Calculated properties

Within r2SCAN meta-GGA, the (001) SrYScTe4 surface (P2/m) is found to have a surface energy of 0.44 J/m².